Calculated properties

r2SCAN+rVV10 predicts that a (10-10)-oriented surface of Ti3NbTl2C2 (P3m1, no. 156) has a surface energy γ of 2.07 J m⁻².

RPA on RPBE's orbitals, for r2SCAN+rVV10's lowest face predicts that HfNbB4 (Immm) has a RPA surface energy of 2.66 J m⁻².

r2SCAN+rVV10 predicts that a (1 0 -2)-oriented surface of Bi3SbS6 (P2_1/m, no. 11) has an ionization potential of 5.47 eV.

DFT-r2SCAN predicts that Pd4CuGa (Cmmm, no. 65) has a formation energy of -0.40 eV/atom.

r2SCAN+rVV10 predicts that K2SnSe3 (Cmce, no. 64) has a shear modulus G of 13 GPa and an elastic modulus (E) of 32 GPa.

DFT-r2SCAN predicts that Y4HfN4 (R-3m, no. 166) has an elongation of the crystal's equilibrium form of 1, a particle flatness (Wulff model) of 1.12, a surface area fraction of the dominant form on the equilibrium crystal shape of 74 %, an average surface energy of the equilibrium crystal shape of 1.118 J m⁻², an energy of formation for a particle 5 nanometres in size of -1.547 eV/atom and a particle sphericity from the Wulff construction of 0.85.

HSE06+D3 gives Zn3BeTe4 (P-43m) an average volume per atom of 25.9 Å³/atom.

DFT-r2SCAN predicts that HoNiGe (Pnma) has a formation energy of -0.85 eV/atom.

r2SCAN+rVV10 predicts that Ba3W2O9 (R-3c, no. 167) has an elongation of the crystal's equilibrium form of 1, a particle flatness (Wulff model) of 1.325, a surface area fraction of the dominant form on the equilibrium crystal shape of 67 %, an average surface energy of the equilibrium crystal shape of 0.68 J m⁻², an energy of formation for a particle 5 nanometres in size of -2.895 eV/atom and a particle sphericity from the Wulff construction of 0.89.

HSE06+D3 gives ScWO4 (P-1, no. 2) a calculated smallest direct gap of 2.15 eV and a ρ of 7.23 g/cm3.

DFT-r2SCAN gives NiPdSn2 (P21/m) a ρ of 9.17 g/cm3, an energy above the convex hull of competing phases of 42 meV per atom, a cohesive energy of the solid of 4.13 eV/atom and a density of states at the Fermi level of 0.38 per eV per atom.

DFT-r2SCAN gives the (10-14) surface of LiSnTe2 (R-3m) a surface energy γ of 0.24 J m⁻².

HSE06, as a correction to r2SCAN+rVV10 predicts that a (0 1 0)-oriented surface of MgZnS2 (Pna2_1, no. 33) has a HSE06 ionisation potential (IP) for the lowest-energy facet of 7.01 eV and an electron affinity χ calculated with HSE06 of 2.93 eV.

r2SCAN+rVV10 gives KAu2Zn2 (I4/mmm, no. 139) a formation energy of -0.21 eV/atom.

r2SCAN, averaged at 300 K, over all directions gives KYSiS4 (P21) an average hole effective mass of 2.03 m0.

DFT-r2SCAN predicts that La3Cu4Sb4 (Immm, no. 71) has a formation energy of -0.74 eV/atom.